First-principles data

Compound	Case	Method	Remark	Result
bare Mo(110)	reaction Mo(CO)6 → Mo(CO)5* + CO*, 1.12 nm² cell, gas at 10 Pa	transition-state theory on rev-vdW-DF2//r2SCAN+rVV10	this method missed its lab check on sticking probabilities; a higher saddle may lie on the way	log10 k_r (reverse reaction, k_r in s⁻¹) at 250 °C 5.3; log10 of the reaction probability at 250 °C 0.0
clean Cu(111)	reaction C8H17S* → C8H17* + S* at a full inhibitor layer of 1-octanethiol (bound by OctSH → C8H17S* + ½ H2; 6.1 per nm²), 1.48 nm² surface unit cell	transition-state theory on rev-vdW-DF2//r2SCAN+rVV10	r2SCAN+rVV10 missed its lab check on layers' densities and losses; the products may lie far above their lowest places	log10 k_r (reverse reaction, k_r in s⁻¹) at 250 °C 12.2
a-Al2O3 with an OH site density of 7.2 sites/nm²	reaction O-H* + Mo(NtBu)2(NMe2)2 → O-Mo(NtBu)2(NMe2)* + HNMe2 (Mo(NtBu)2(NMe2)2 = bis(tert-butylimido)bis(dimethylamido)molybdenum) at a full inhibitor layer of bis(dimethylamino)dimethylsilane (bound by SiMe2(NMe2)2 + H* → SiC4H12N* + C2H7N; 1.8 per nm²), supercell area 1.11 nm², p_gas = 10 Pa	transition-state theory on optB88-vdW//r2SCAN+rVV10	not checked against measurements; an unconfirmed saddle; one patch of a glass that a learned potential made; the slab has a lower form; with estimated vibrations	log10 k_r (reverse reaction, k_r in s⁻¹) at 250 °C 9.6; log10 of the reaction probability at 250 °C -13.3
a-Ta2O5 with an OH site density of 4.7 sites/nm²	reaction O-H* + HfCl4 → O-HfCl3* + HCl at a full inhibitor layer of acetic acid (bound by AcOH + OH* → C2H3O2* + H2O; 3.9 per nm²), less one molecule per cell,, supercell area 1.27 nm², p_gas = 10 Pa	transition-state theory on optB88-vdW//r2SCAN+rVV10	not checked against measurements; one patch of a glass that a learned potential made; other bonds change too; the slab has a lower form; with estimated vibrations	log10 k_r (reverse reaction, k_r in s⁻¹) at 250 °C 9.8; k_B T² d ln k_des/dT for the gaseous product at 250 °C 0.44 eV; common logarithm of k_des in s⁻¹ for the volatile product at 250 °C 11.2
amorphous Si2N2O slab bearing NH2 (1.7 nm⁻²), OH (3.4 nm⁻²) and NH (3.4 nm⁻²)	reaction O-H* + SiHCl3 → O-SiHCl2* + HCl, supercell area 1.18 nm², p_gas = 10 Pa	transition-state theory on rev-vdW-DF2//r2SCAN+rVV10	this method missed its lab check on sticking probabilities; its edge-sharing tetrahedra may be unusually reactive; one patch of a glass that a learned potential made; the adsorbed by-product has given its proton to another atom; the slab has a lower form	log10 k_r (reverse reaction, k_r in s⁻¹) at 250 °C 2.5
bare TiN(100)	reaction GaCl3 → GaCl2* + Cl*, 1.16 nm² cell, gas at 10 Pa	transition-state theory on optB88-vdW//r2SCAN+rVV10	r2SCAN+rVV10 missed its lab check on sticking probabilities; a higher saddle may lie on the way; other bonds change too; the saddle may be that of another motion	log10 k_r (reverse reaction, k_r in s⁻¹) at 250 °C 7.5
bare CoSi2(111), ending in a Si-Co-Si trilayer	reaction MoO2Cl2 → MoO2Cl* + Cl*, 1.10 nm² cell, gas at 10 Pa	transition-state theory on r2SCAN+rVV10	this method missed its lab check on sticking probabilities; a higher saddle may lie on the way; other bonds change too	log10 k_r (reverse reaction, k_r in s⁻¹) at 250 °C 11.9
clean Ru(0001)	reaction MoCl5 → MoCl4* + Cl* at a full inhibitor layer of pyridine (bound by pyridine → pyridine*; 2.5 per nm²), supercell area 1.57 nm², p_gas = 10 Pa	transition-state theory on rev-vdW-DF2//r2SCAN+rVV10	not checked against measurements; includes a rearrangement of the surface; the inhibitors move aside, over an unknown barrier; with estimated vibrations	log10 k_r (reverse reaction, k_r in s⁻¹) at 400 °C 10.5; log10 of the reaction probability at 400 °C 0.0